tetragonal Cu2AuTaSe4 [No. 111] by HSE -> computed least direct gap 2.57 eV
Cs4Cu2Pd5Se8 [Cmmm] by a learned potential, on a structure that the potential relaxed and DFT didn't -> volume by a learned potential, on a structure that it relaxed and DFT didn't 27.66 Å³ per atom, formation energy by a learned potential, on a structure that it relaxed and DFT didn't -0.748 eV per atom, energy above rivals by a learned potential, on a structure that it relaxed and DFT didn't 56 meV per atom
monoclinic BaScInBr6 [No. 4] by r2SCAN+rVV10 -> change of the mean refractive index with pressure 60.60 10⁻³ per GPa, largest acousto-optic figure of merit for longitudinal sound 140.4 10⁻¹⁵ s³/kg, largest Brillouin figure n⁷p²/ρv 1065.6 10⁻⁹ m² s/kg
monoclinic Si7O13 [No. 4] by r²SCAN -> mean electron effective mass 0.91 m_e
monoclinic Bi2CdS4 [No. 12] by r2SCAN+D4, averaged at 300 K -> mean hole mass 1.04 mₑ
hexagonal Sr3CrN3 [No. 176] by r²SCAN (remark: only rough, in a semimetal) -> ratio of the second-greatest to the greatest of the three principal plasma energies 0.26
rhombohedral perovskite LaCuO3 by GGA-PBEsol -> net magnetic moment 0.00 μB/atom
monoclinic VO2(OH) (metavanadic acid) [No. 9] by r²SCAN -> volume 9.3 Å³/atom